Relaxed structures from a DFT study of these cases:
- tricarbonyl(cycloheptatriene)molybdenum adsorbed on wurtzite CoO(0001) with 5.7 bridging OH per nm² (a model of cobalt's native oxide)
- the reaction Mo(cht)(CO)3 → Mo(cht)(CO)2* + CO (Mo(cht)(CO)3 = tricarbonyl(cycloheptatriene)molybdenum) on wurtzite CoO(0001) with 5.7 bridging OH per nm² (a model of cobalt's native oxide)
- the reaction O-H* + Mo(cht)(CO)3 → O-Mo(CO)3(cht·H)* (Mo(cht)(CO)3 = tricarbonyl(cycloheptatriene)molybdenum) on wurtzite CoO(0001) with 5.7 bridging OH per nm² (a model of cobalt's native oxide)
- the reaction Mo(cht)(CO)3 → C10H7MoO3* + H* (by C-H scission, and then H2O leaves to the gas, taking the surface's OH with it; Mo(cht)(CO)3 = tricarbonyl(cycloheptatriene)molybdenum) on wurtzite CoO(0001) with 5.7 bridging OH per nm² (a model of cobalt's native oxide)

They can include metastable forms and reference structures, such as a clean host or a free molecule. Learned potentials proposed many of the starting structures, and made any amorphous part.

A slab (C10Co48H24MoO59), relaxed in r2SCAN+rVV10 with the first 40 atoms held:
142
Lattice="12.7368 0 0 -6.3684 11.0304 0 0 0 30" pbc="T T F"
H 1.754 0.906 6.001
H 8.122 0.905 6.001
H 0.161 3.662 6
H 6.529 3.664 6.001
H -1.429 6.42 6.001
H 4.937 6.42 6.001
H -3.023 9.176 6.001
H 3.343 9.178 6.001
O 1.616 0.842 6.953
O 7.983 0.842 6.953
O 4.662 0.851 7.036
O 11.029 0.853 7.035
O 0.023 3.598 6.952
O 3.07 3.609 7.035
O 6.391 3.6 6.953
O 9.437 3.61 7.036
O -1.568 6.356 6.953
O 1.477 6.366 7.036
O 4.799 6.357 6.953
O 7.845 6.368 7.035
O -3.161 9.113 6.953
O -0.115 9.124 7.035
O 3.206 9.114 6.953
O 6.253 9.126 7.036
Co -0.131 1.685 7.573
Co 6.238 1.686 7.574
Co -1.722 4.443 7.574
Co 4.645 4.444 7.574
Co -3.314 7.199 7.574
Co 3.053 7.201 7.574
Co -4.906 9.958 7.574
Co 1.46 9.959 7.574
Co 3.228 1.888 7.74
Co 9.595 1.89 7.74
Co 1.635 4.645 7.739
Co 8.002 4.647 7.74
Co 0.044 7.403 7.741
Co 6.411 7.405 7.74
Co -1.55 10.16 7.74
Co 4.818 10.162 7.739
O 6.349 1.781 9.515
O -0.079 1.904 9.513
O 4.765 4.529 9.516
O -1.674 4.655 9.516
O 3.162 7.291 9.513
O -3.265 7.413 9.513
O 1.569 10.056 9.514
O -4.855 10.176 9.511
O 3.255 1.793 9.699
O 9.538 1.923 9.701
O 1.655 4.546 9.704
O 7.943 4.674 9.705
O 0.065 7.303 9.705
O 6.36 7.437 9.699
O -1.529 10.057 9.7
O 4.764 10.196 9.698
Co 7.949 0.873 10.143
Co 1.528 0.995 10.132
Co -0.072 3.749 10.144
Co 4.771 6.379 10.113
Co -1.664 6.503 10.137
Co 3.173 9.144 10.117
Co -3.257 9.261 10.138
Co 6.361 3.617 10.166
Co 4.835 0.866 10.392
Co 11.127 1.015 10.381
Co 3.244 3.625 10.399
Co 9.532 3.769 10.393
Co 1.649 6.38 10.396
Co 7.944 6.524 10.39
Co 0.057 9.142 10.393
Co 6.353 9.287 10.38
O 8.042 0.675 12.043
O 1.46 1.107 12.044
O 4.86 6.207 12.021
O 3.264 8.948 12.02
O 6.445 3.419 12.073
O -0.156 3.855 12.065
O -1.749 6.609 12.054
O -3.351 9.367 12.053
O 4.919 0.747 12.375
O 11.086 1.084 12.379
O 3.316 3.539 12.389
O 9.493 3.837 12.394
O 1.723 6.28 12.4
O 7.902 6.598 12.384
O 0.136 9.044 12.392
O 6.301 9.356 12.375
Co -0.033 2.066 12.828
Co 4.971 4.468 12.845
Co 3.385 7.2 12.815
Co -3.226 7.592 12.845
Co 1.799 9.956 12.846
Co 4.589 10.201 12.839
Co -4.827 10.354 12.834
Co 3.207 1.615 12.92
Co 6.567 1.664 12.906
Co 9.371 1.922 12.87
Co 1.598 4.373 12.872
Co 7.779 4.678 12.873
Co -1.634 4.835 12.851
Co -0.004 7.149 12.871
Co 6.185 7.441 12.854
Co -1.598 9.897 12.871
O 6.349 4.846 14.234
O -0.654 5.874 14.25
O -2.24 8.616 14.24
O 2.471 0.334 14.264
O 7.985 1.948 14.284
O 0.968 3.059 14.251
O 4.747 7.571 14.252
O 3.187 10.242 14.257
H 4.568 8.401 14.715
O 4.681 2.261 14.787
H 1.561 2.483 14.753
H 6.234 5.617 14.802
H -1.658 8.117 14.823
H 3.041 11.01 14.823
H 7.891 2.653 14.935
H -0.081 5.389 14.852
H -3.324 10.877 14.865
H 3.219 6.084 15.429
C 4.488 2.885 15.758
H 1.716 4.318 16.005
C 3.213 5.768 16.468
H 4.95 6.93 16.703
C 2.246 4.777 16.836
O 7.468 3.653 17.061
C 6.333 3.786 17.226
C 4.265 6.283 17.239
Mo 4.37 3.928 17.385
C 2.048 4.238 18.092
H 1.379 3.387 18.153
C 4.313 2.252 18.443
C 4.616 5.942 18.588
H 5.617 6.235 18.887
O 4.234 1.3 19.085
C 2.406 4.932 19.385
C 3.894 5.17 19.472
H 1.854 5.876 19.484
H 2.104 4.298 20.218
H 4.39 4.894 20.395

A slab (C10Co48H24MoO59), relaxed in r2SCAN+rVV10 with the first 40 atoms held:
142
Lattice="12.7368 0 0 -6.3684 11.0304 0 0 0 30" pbc="T T F"
H 1.754 0.906 6.001
H 8.122 0.905 6.001
H 0.161 3.662 6
H 6.529 3.664 6.001
H -1.429 6.42 6.001
H 4.937 6.42 6.001
H -3.023 9.176 6.001
H 3.343 9.178 6.001
O 1.616 0.842 6.953
O 7.983 0.842 6.953
O 4.662 0.851 7.036
O 11.029 0.853 7.035
O 0.023 3.598 6.952
O 3.07 3.609 7.035
O 6.391 3.6 6.953
O 9.437 3.61 7.036
O -1.568 6.356 6.953
O 1.477 6.366 7.036
O 4.799 6.357 6.953
O 7.845 6.368 7.035
O -3.161 9.113 6.953
O -0.115 9.124 7.035
O 3.206 9.114 6.953
O 6.253 9.126 7.036
Co -0.131 1.685 7.573
Co 6.238 1.686 7.574
Co -1.722 4.443 7.574
Co 4.645 4.444 7.574
Co -3.314 7.199 7.574
Co 3.053 7.201 7.574
Co -4.906 9.958 7.574
Co 1.46 9.959 7.574
Co 3.228 1.888 7.74
Co 9.595 1.89 7.74
Co 1.635 4.645 7.739
Co 8.002 4.647 7.74
Co 0.044 7.403 7.741
Co 6.411 7.405 7.74
Co -1.55 10.16 7.74
Co 4.818 10.162 7.739
O 6.351 1.772 9.518
O -0.086 1.902 9.513
O 4.76 4.538 9.512
O -1.675 4.657 9.512
O 3.168 7.299 9.513
O -3.267 7.42 9.512
O 1.575 10.059 9.514
O -4.855 10.175 9.513
O 3.251 1.789 9.704
O 9.535 1.917 9.705
O 1.653 4.547 9.701
O 7.949 4.678 9.7
O 0.063 7.303 9.7
O 6.353 7.439 9.7
O -1.527 10.069 9.702
O 4.767 10.199 9.701
Co 1.519 0.995 10.131
Co 6.361 3.62 10.13
Co -0.074 3.748 10.139
Co 4.768 6.383 10.134
Co -1.666 6.504 10.13
Co 3.177 9.148 10.131
Co -3.252 9.267 10.138
Co 7.95 0.866 10.165
Co 4.836 0.871 10.413
Co 11.124 1.015 10.394
Co 3.243 3.628 10.388
Co 9.534 3.767 10.389
Co 1.653 6.385 10.384
Co 7.94 6.527 10.38
Co 0.059 9.144 10.383
Co 6.352 9.287 10.386
O 1.423 1.095 12.048
O 6.454 3.435 12.032
O 4.861 6.184 12.037
O -1.755 6.613 12.045
O 3.276 8.947 12.032
O 8.041 0.663 12.07
O -0.161 3.86 12.056
O -3.323 9.377 12.056
O 4.905 0.777 12.41
O 11.084 1.084 12.396
O 3.317 3.538 12.38
O 9.498 3.841 12.385
O 1.733 6.287 12.382
O 7.893 6.598 12.376
O 0.141 9.025 12.368
O 6.314 9.35 12.385
Co -0.041 2.084 12.85
Co -1.635 4.842 12.845
Co 0.004 7.139 12.843
Co 3.392 7.199 12.844
Co -3.237 7.59 12.826
Co -4.813 10.346 12.831
Co 3.174 1.637 12.86
Co 6.57 1.699 12.869
Co 9.365 1.924 12.874
Co 1.595 4.39 12.861
Co 4.982 4.439 12.858
Co 7.781 4.681 12.855
Co 6.179 7.434 12.861
Co -1.577 9.885 12.9
Co 1.801 9.931 12.88
Co 4.599 10.196 12.858
O 2.515 0.35 14.241
O 0.949 3.121 14.244
O -0.65 5.884 14.245
O 7.953 2.062 14.268
O 6.373 4.771 14.254
O 4.761 7.519 14.259
O -2.251 8.56 14.264
O 3.204 10.238 14.278
H -1.629 7.996 14.741
H 1.574 2.646 14.802
H 7.822 2.852 14.805
H -0.053 5.378 14.808
H 6.229 5.538 14.821
H 4.603 8.301 14.801
O 0.029 10.568 14.837
H -3.217 10.928 14.808
H 3.063 11.001 14.849
O 4.058 2.941 15.451
C -0.535 10.944 15.783
C 4.354 2.08 16.163
H -3.287 9.15 16.429
H 1.781 0.042 16.796
Mo 4.81 0.547 17.312
C -3.03 9.741 17.303
H -1.245 8.592 17.467
C -3.803 10.891 17.522
C 6.432 1.5 17.955
C -1.828 9.349 17.982
H 2.248 1.827 18.28
O 7.369 2.034 18.357
C 2.79 0.908 18.478
C -1.27 9.933 19.102
H -0.276 9.603 19.378
C 3.716 0.926 19.499
H 3.849 1.868 20.017
C -2.047 10.725 20.127
H -2.821 10.105 20.597
H 5.003 0.006 20.917

A slab (C10Co48H24MoO59), relaxed in r2SCAN+rVV10 with the first 40 atoms held:
142
Lattice="12.7368 0 0 -6.3684 11.0304 0 0 0 30" pbc="T T F"
H 1.754 0.906 6.001
H 8.122 0.905 6.001
H 0.161 3.662 6
H 6.529 3.664 6.001
H -1.429 6.42 6.001
H 4.937 6.42 6.001
H -3.023 9.176 6.001
H 3.343 9.178 6.001
O 1.616 0.842 6.953
O 7.983 0.842 6.953
O 4.662 0.851 7.036
O 11.029 0.853 7.035
O 0.023 3.598 6.952
O 3.07 3.609 7.035
O 6.391 3.6 6.953
O 9.437 3.61 7.036
O -1.568 6.356 6.953
O 1.477 6.366 7.036
O 4.799 6.357 6.953
O 7.845 6.368 7.035
O -3.161 9.113 6.953
O -0.115 9.124 7.035
O 3.206 9.114 6.953
O 6.253 9.126 7.036
Co -0.131 1.685 7.573
Co 6.238 1.686 7.574
Co -1.722 4.443 7.574
Co 4.645 4.444 7.574
Co -3.314 7.199 7.574
Co 3.053 7.201 7.574
Co -4.906 9.958 7.574
Co 1.46 9.959 7.574
Co 3.228 1.888 7.74
Co 9.595 1.89 7.74
Co 1.635 4.645 7.739
Co 8.002 4.647 7.74
Co 0.044 7.403 7.741
Co 6.411 7.405 7.74
Co -1.55 10.16 7.74
Co 4.818 10.162 7.739
O -0.049 1.848 9.516
O 6.343 1.786 9.512
O 4.755 4.542 9.512
O -1.642 4.606 9.517
O 3.159 7.301 9.512
O -3.234 7.366 9.517
O -4.832 10.118 9.519
O 1.566 10.06 9.511
O 3.233 1.843 9.702
O 9.557 1.903 9.703
O 1.643 4.599 9.702
O 7.963 4.656 9.704
O 0.049 7.358 9.702
O 6.372 7.42 9.704
O -1.55 10.115 9.702
O 4.78 10.174 9.704
Co 1.565 0.941 10.127
Co 7.946 0.875 10.121
Co 6.354 3.628 10.131
Co -0.027 3.701 10.127
Co 4.763 6.388 10.118
Co -1.621 6.46 10.127
Co 3.169 9.147 10.119
Co -3.218 9.217 10.14
Co 4.806 0.918 10.419
Co 11.14 0.988 10.387
Co 3.218 3.675 10.419
Co 9.547 3.746 10.39
Co 1.622 6.433 10.415
Co 7.956 6.502 10.386
Co 0.027 9.193 10.412
Co 6.36 9.261 10.403
O 8.027 0.677 12.026
O 1.545 0.901 12.047
O 6.431 3.429 12.038
O -0.053 3.663 12.047
O 4.834 6.188 12.025
O -1.643 6.416 12.047
O 3.242 8.951 12.027
O -3.255 9.173 12.06
O 4.823 0.894 12.392
O 11.082 1.037 12.392
O 3.232 3.653 12.393
O 9.492 3.792 12.398
O 1.632 6.41 12.39
O 7.901 6.539 12.387
O 0.034 9.166 12.385
O 6.296 9.312 12.411
Co 6.538 1.672 12.832
Co 0.052 1.894 12.757
Co 4.945 4.436 12.833
Co -1.545 4.651 12.764
Co 3.345 7.191 12.816
Co -3.137 7.402 12.771
Co 1.746 9.948 12.815
Co -4.738 10.177 12.789
Co 9.363 1.882 12.863
Co 7.77 4.635 12.867
Co 6.177 7.382 12.859
Co 4.572 10.159 12.857
Co 3.092 1.77 13.044
Co 1.499 4.528 13.037
Co -0.1 7.288 13.038
Co -1.7 10.043 13.037
O 1.423 2.663 14.093
O -0.171 5.418 14.097
O -1.761 8.172 14.101
O -3.356 10.944 14.113
O 7.933 1.951 14.263
O 6.336 4.736 14.262
O 4.723 7.499 14.255
O 3.121 10.257 14.258
H 9.342 0.051 14.741
H 4.627 8.342 14.716
H 7.792 2.729 14.815
H 6.217 5.53 14.794
H 1.273 2.621 15.04
H -0.3 5.406 15.048
H -1.934 8.183 15.045
O 7.742 8.136 15.127
H -3.444 10.944 15.07
O 11.716 1.112 15.607
C 7.1 8.696 15.914
C 12.048 0.168 16.18
H 3.242 9.058 16.271
H 4.587 7.161 16.665
C 3.76 9.01 17.225
Mo 6.15 9.659 17.337
C 4.56 7.91 17.451
C -4.815 10.463 17.572
O -3.743 10.904 17.608
H 2.728 10.77 17.803
C 3.348 10.009 18.277
H 6.026 6.768 18.514
C 5.508 7.72 18.512
C 4.554 10.68 18.887
H 10.887 0.728 18.99
H 2.732 9.531 19.05
C 5.954 8.66 19.454
C 5.563 10.034 19.576
H 6.767 8.341 20.095
H 6.223 10.645 20.182

A slab (C10Co48H24MoO59), relaxed in r2SCAN+rVV10 with the first 40 atoms held:
142
Lattice="12.7368 0 0 -6.3684 11.0304 0 0 0 30" pbc="T T F"
H 1.754 0.906 6.001
H 8.122 0.905 6.001
H 0.161 3.662 6
H 6.529 3.664 6.001
H -1.429 6.42 6.001
H 4.937 6.42 6.001
H -3.023 9.176 6.001
H 3.343 9.178 6.001
O 1.616 0.842 6.953
O 7.983 0.842 6.953
O 4.662 0.851 7.036
O 11.029 0.853 7.035
O 0.023 3.598 6.952
O 3.07 3.609 7.035
O 6.391 3.6 6.953
O 9.437 3.61 7.036
O -1.568 6.356 6.953
O 1.477 6.366 7.036
O 4.799 6.357 6.953
O 7.845 6.368 7.035
O -3.161 9.113 6.953
O -0.115 9.124 7.035
O 3.206 9.114 6.953
O 6.253 9.126 7.036
Co -0.131 1.685 7.573
Co 6.238 1.686 7.574
Co -1.722 4.443 7.574
Co 4.645 4.444 7.574
Co -3.314 7.199 7.574
Co 3.053 7.201 7.574
Co -4.906 9.958 7.574
Co 1.46 9.959 7.574
Co 3.228 1.888 7.74
Co 9.595 1.89 7.74
Co 1.635 4.645 7.739
Co 8.002 4.647 7.74
Co 0.044 7.403 7.741
Co 6.411 7.405 7.74
Co -1.55 10.16 7.74
Co 4.818 10.162 7.739
O 6.349 1.767 9.516
O -0.037 1.86 9.533
O -1.679 4.646 9.508
O 4.782 4.555 9.503
O 3.176 7.303 9.509
O -3.277 7.431 9.515
O 1.563 10.059 9.511
O -4.871 10.164 9.534
O 3.224 1.784 9.719
O 9.56 1.91 9.704
O 1.631 4.56 9.686
O 7.953 4.656 9.699
O 0.052 7.315 9.694
O 6.362 7.436 9.693
O -1.564 10.049 9.707
O 4.751 10.196 9.694
Co 7.964 0.872 10.134
Co 6.362 3.615 10.138
Co -0.078 3.721 10.114
Co 4.778 6.399 10.146
Co -1.675 6.5 10.102
Co 3.167 9.149 10.136
Co 1.53 0.948 10.249
Co -3.286 9.258 10.193
Co 3.241 3.656 10.325
Co 4.825 0.858 10.377
Co 11.145 1.003 10.41
Co 9.539 3.753 10.399
Co 1.649 6.403 10.36
Co 7.937 6.51 10.373
Co 0.044 9.152 10.378
Co 6.32 9.272 10.398
O 8.069 0.671 12.038
O 6.424 3.397 12.042
O -0.174 3.822 12.023
O 4.883 6.216 12.041
O -1.753 6.592 12.012
O 3.246 8.952 12.035
O -3.377 9.38 12.131
O 1.533 1.008 12.211
O 3.303 3.637 12.301
O 1.714 6.333 12.345
O 7.905 6.523 12.348
O 4.92 0.734 12.38
O 11.133 1.078 12.404
O 9.496 3.803 12.397
O 0.128 9.06 12.371
O 6.254 9.332 12.373
Co 3.278 1.747 12.773
Co 6.585 1.653 12.845
Co 1.565 4.448 12.812
Co 4.979 4.469 12.834
Co -1.634 4.821 12.824
Co -0.014 7.156 12.83
Co 3.384 7.209 12.842
Co -3.239 7.52 12.844
Co 9.404 1.889 12.895
Co 0.019 2.087 12.886
Co 7.773 4.633 12.857
Co -1.607 9.869 12.876
Co 1.783 9.959 12.861
Co 4.578 10.186 12.889
Co 6.215 7.395 12.987
Co -4.872 10.261 12.954
O 0.97 3.232 14.23
O -0.637 5.859 14.21
O -2.127 8.468 14.204
O 7.943 1.988 14.271
O 6.353 4.709 14.266
O 4.696 7.453 14.289
O 3.153 10.246 14.264
O 7.623 8.131 14.643
O 3.063 1.457 14.709
H 1.681 2.773 14.704
H -1.519 7.891 14.685
H 7.805 2.788 14.793
H -0.042 5.339 14.763
H 6.244 5.466 14.854
H 4.564 8.187 14.9
C -4.83 9.274 14.872
H 3.087 10.985 14.878
H 3.887 1.681 15.165
C 0.202 0.549 15.489
O 11.822 0.881 15.463
H -1.174 10.056 15.63
Mo -4.373 10.924 15.723
H 6.323 1.119 16.128
C -1.548 10.647 16.461
C 5.369 0.936 16.617
H 5.195 2.979 17.081
H -2.707 9.013 17.133
C -5.289 9.859 17.064
C 4.721 2.006 17.165
C -2.433 10.047 17.31
H 2.797 2.896 17.564
C 3.372 1.98 17.668
O 6.881 9.216 17.844
C 2.78 0.916 18.265
H 1.754 1.002 18.605
C -2.812 10.705 18.61
H -3.412 10.034 19.221
H -1.907 10.973 19.167

A slab (C10Co48H24MoO59), relaxed in r2SCAN+rVV10 with the first 40 atoms held:
142
Lattice="12.7368 0 0 -6.3684 11.0304 0 0 0 30" pbc="T T F"
H 1.754 0.906 6.001
H 8.122 0.905 6.001
H 0.161 3.662 6
H 6.529 3.664 6.001
H -1.429 6.42 6.001
H 4.937 6.42 6.001
H -3.023 9.176 6.001
H 3.343 9.178 6.001
O 1.616 0.842 6.953
O 7.983 0.842 6.953
O 4.662 0.851 7.036
O 11.029 0.853 7.035
O 0.023 3.598 6.952
O 3.07 3.609 7.035
O 6.391 3.6 6.953
O 9.437 3.61 7.036
O -1.568 6.356 6.953
O 1.477 6.366 7.036
O 4.799 6.357 6.953
O 7.845 6.368 7.035
O -3.161 9.113 6.953
O -0.115 9.124 7.035
O 3.206 9.114 6.953
O 6.253 9.126 7.036
Co -0.131 1.685 7.573
Co 6.238 1.686 7.574
Co -1.722 4.443 7.574
Co 4.645 4.444 7.574
Co -3.314 7.199 7.574
Co 3.053 7.201 7.574
Co -4.906 9.958 7.574
Co 1.46 9.959 7.574
Co 3.228 1.888 7.74
Co 9.595 1.89 7.74
Co 1.635 4.645 7.739
Co 8.002 4.647 7.74
Co 0.044 7.403 7.741
Co 6.411 7.405 7.74
Co -1.55 10.16 7.74
Co 4.818 10.162 7.739
O 6.351 1.779 9.515
O -0.085 1.894 9.511
O 4.758 4.535 9.515
O -1.676 4.66 9.512
O 3.169 7.295 9.514
O -3.27 7.417 9.511
O 1.575 10.053 9.515
O -4.858 10.173 9.512
O 3.247 1.797 9.703
O 9.543 1.921 9.703
O 1.661 4.555 9.701
O 7.947 4.682 9.702
O 0.066 7.311 9.703
O 6.36 7.437 9.703
O -1.528 10.068 9.703
O 4.766 10.196 9.702
Co 7.955 0.868 10.137
Co 1.521 0.99 10.132
Co 6.361 3.625 10.135
Co -0.066 3.746 10.113
Co 4.771 6.383 10.133
Co -1.665 6.512 10.126
Co 3.179 9.141 10.133
Co -3.256 9.264 10.136
Co 4.832 0.874 10.394
Co 11.125 1.011 10.398
Co 3.242 3.632 10.4
Co 9.532 3.769 10.389
Co 1.651 6.391 10.397
Co 7.945 6.528 10.398
Co 0.057 9.148 10.396
Co 6.352 9.285 10.391
O 8.05 0.668 12.04
O 1.437 1.088 12.047
O 6.456 3.423 12.039
O -0.145 3.833 12.027
O 4.869 6.179 12.035
O -1.748 6.627 12.04
O 3.276 8.936 12.035
O -3.341 9.362 12.049
O 4.897 0.785 12.391
O 11.082 1.076 12.401
O 3.308 3.542 12.399
O 9.492 3.833 12.386
O 1.723 6.303 12.394
O 7.912 6.59 12.399
O 0.13 9.065 12.394
O 6.314 9.347 12.39
Co 6.568 1.674 12.848
Co -0.033 2.064 12.834
Co -1.616 4.834 12.778
Co 1.804 9.949 12.85
Co -4.81 10.344 12.847
Co 3.169 1.643 12.888
Co 9.365 1.917 12.885
Co 1.579 4.405 12.879
Co 4.982 4.432 12.852
Co 7.778 4.671 12.869
Co -0.008 7.171 12.886
Co 3.397 7.189 12.851
Co 6.193 7.429 12.864
Co -3.213 7.593 12.861
Co -1.601 9.918 12.881
Co 4.599 10.184 12.866
O 2.531 0.345 14.241
O 0.922 3.114 14.233
O -0.635 5.838 14.192
O -2.253 8.649 14.241
O 7.931 1.976 14.263
O 6.357 4.752 14.264
O 4.777 7.49 14.26
O 3.183 10.241 14.26
H 7.799 2.74 14.838
H -0.076 5.374 14.826
H 6.191 5.526 14.815
H 4.631 8.245 14.84
H -3.261 10.882 14.834
H 3.043 10.995 14.844
H 1.479 2.679 14.888
H -1.725 8.245 14.94
H -1.404 3.352 15.001
H 9.724 5.111 15.165
C 10.6 3.29 15.801
C 9.688 4.324 15.915
H 11.268 1.307 16.19
H 9.513 1.5 16.302
C 10.476 1.976 16.53
H 8.14 5.417 16.914
O -1.112 7.561 16.887
C 8.813 4.575 17.024
C -1.327 6.464 17.194
O 1.313 3.865 17.321
C 0.219 4.176 17.515
Mo -1.69 4.628 17.785
C 10.616 2.205 18.014
C 8.834 3.967 18.288
H 11.316 1.584 18.559
C 9.723 2.944 18.763
H 8.174 4.4 19.03
C -1.283 5.334 19.587
H 9.76 2.834 19.841
O -1.044 5.789 20.618

A slab (C10Co48H24MoO59), relaxed in r2SCAN+rVV10 with the first 40 atoms held:
142
Lattice="12.7368 0 0 -6.3684 11.0304 0 0 0 30" pbc="T T F"
H 1.754 0.906 6.001
H 8.122 0.905 6.001
H 0.161 3.662 6
H 6.529 3.664 6.001
H -1.429 6.42 6.001
H 4.937 6.42 6.001
H -3.023 9.176 6.001
H 3.343 9.178 6.001
O 1.616 0.842 6.953
O 7.983 0.842 6.953
O 4.662 0.851 7.036
O 11.029 0.853 7.035
O 0.023 3.598 6.952
O 3.07 3.609 7.035
O 6.391 3.6 6.953
O 9.437 3.61 7.036
O -1.568 6.356 6.953
O 1.477 6.366 7.036
O 4.799 6.357 6.953
O 7.845 6.368 7.035
O -3.161 9.113 6.953
O -0.115 9.124 7.035
O 3.206 9.114 6.953
O 6.253 9.126 7.036
Co -0.131 1.685 7.573
Co 6.238 1.686 7.574
Co -1.722 4.443 7.574
Co 4.645 4.444 7.574
Co -3.314 7.199 7.574
Co 3.053 7.201 7.574
Co -4.906 9.958 7.574
Co 1.46 9.959 7.574
Co 3.228 1.888 7.74
Co 9.595 1.89 7.74
Co 1.635 4.645 7.739
Co 8.002 4.647 7.74
Co 0.044 7.403 7.741
Co 6.411 7.405 7.74
Co -1.55 10.16 7.74
Co 4.818 10.162 7.739
O 6.35 1.781 9.515
O -0.082 1.904 9.512
O 4.752 4.532 9.519
O -1.671 4.655 9.516
O 3.167 7.287 9.514
O -3.263 7.409 9.512
O 1.577 10.051 9.514
O -4.857 10.173 9.51
O 3.247 1.789 9.703
O 9.536 1.923 9.702
O 1.658 4.549 9.701
O 7.95 4.676 9.703
O 0.062 7.304 9.702
O 6.353 7.427 9.702
O -1.523 10.068 9.703
O 4.759 10.195 9.697
Co 7.951 0.866 10.133
Co 1.517 0.99 10.131
Co 6.358 3.628 10.132
Co -0.066 3.751 10.146
Co -1.661 6.502 10.145
Co 3.177 9.131 10.131
Co -3.252 9.259 10.12
Co 4.764 6.376 10.153
Co 4.833 0.874 10.394
Co 11.126 1.013 10.381
Co 3.235 3.625 10.404
Co 9.538 3.77 10.395
Co 1.648 6.384 10.403
Co 7.944 6.525 10.388
Co 0.061 9.14 10.39
Co 6.347 9.28 10.37
O 8.033 0.669 12.04
O 1.424 1.083 12.049
O 6.46 3.431 12.04
O 3.268 8.943 12.033
O -3.333 9.364 12.033
O -0.142 3.856 12.06
O 4.853 6.178 12.057
O -1.749 6.609 12.062
O 4.907 0.782 12.398
O 11.078 1.076 12.377
O 3.308 3.505 12.397
O 9.496 3.836 12.396
O 1.721 6.307 12.386
O 7.907 6.594 12.388
O 0.135 9.045 12.388
O 6.298 9.349 12.362
Co -0.048 2.069 12.84
Co 4.97 4.416 12.848
Co 6.19 7.437 12.848
Co -3.218 7.596 12.845
Co -1.585 9.906 12.844
Co 1.798 9.951 12.849
Co -4.828 10.328 12.811
Co 3.158 1.616 12.875
Co 6.572 1.687 12.852
Co 9.369 1.915 12.853
Co 1.589 4.4 12.947
Co 7.78 4.681 12.861
Co -1.62 4.829 12.854
Co 0.007 7.143 12.879
Co 3.39 7.213 12.884
Co 4.589 10.191 12.856
O 2.557 0.258 14.229
O -2.255 8.659 14.245
O 7.961 1.988 14.265
O 0.913 3.056 14.252
O 6.356 4.766 14.271
O -0.658 5.874 14.252
O 4.806 7.561 14.259
O 3.174 10.271 14.255
H -3.206 10.682 14.677
H 9.4 0.009 14.819
H 7.875 2.762 14.83
O 2.971 5.252 14.796
H 6.194 5.57 14.781
H -1.67 8.169 14.834
H 4.687 8.337 14.819
H 1.474 2.597 14.887
H -0.113 5.41 14.897
H 4.409 1.522 15.346
H 5.915 3.288 15.832
C 3.2 4.665 15.781
C 4.48 1.811 16.391
H 2.744 0.662 16.733
C 5.473 2.797 16.697
C 3.481 1.287 17.225
Mo 3.399 3.636 17.409
O 0.285 3.965 17.429
C 1.428 3.809 17.451
C 5.763 3.312 17.944
H 6.425 4.17 17.972
C 3.548 5.319 18.448
C 3.235 1.607 18.603
H 2.257 1.315 18.971
O 3.682 6.276 19.073
C 5.508 2.587 19.244
H 6.057 1.637 19.271
C 4.03 2.359 19.442
H 5.882 3.195 20.066
H 3.607 2.625 20.403
